First-principles data

Within HSE06, an In_Hf-Ta_Hf pair in monoclinic HfO₂ (charge +1, spin 1/2, about C1 symmetry, nucleus: Hf with 7 O at 2.03 to 2.20 Å, 2.14 Å from the atom with the most spin) (remark: the isotropic part lacks core polarization) is found to have a ¹⁷⁷Hf isotropic hyperfine parameter a_iso of -18.8 MHz and an axial part (A∥ − A_iso)/2 of the ¹⁷⁷Hf hyperfine tensor of -0.78 MHz.